First-principles data

crystal  system  method  remark  result
bare TiN(100)  reaction RuCp2 → C10H9Ru* + H* (by C-H scission, on the surface's metal atoms; RuCp2 = bis(cyclopentadienyl)ruthenium) at a full inhibitor layer of pyridine (bound by pyridine → C5H4N* + ½ H2; 4.5 per nm²), less one molecule per cell,, 1.78 nm² cell  optB88-vdW//r2SCAN+rVV10  not checked against measurements; other bonds change too; the inhibitors move aside, over an unknown barrier  reaction energy (from the separated reactants to the adsorbed products) 1.26 eV
CH2CCCCH* + O* → CHCCCCH* + OH* on Mo(110)  -  RPBE//rev-vdW-DF2  not checked against measurements  reaction energy (each species adsorbed separately) 0.76 eV